DFT results

formula & space group & method & alloy formation enthalpy from the C2/m parent compounds Pb$_{6}$S$_{5}$Te and Pb$_{6}$S$_{5}$Se [meV atom⁻¹] \\
\hline
Pb$_{12}$S$_{10}$TeSe & C2/m & DFT (r2SCAN) & 0.578 \\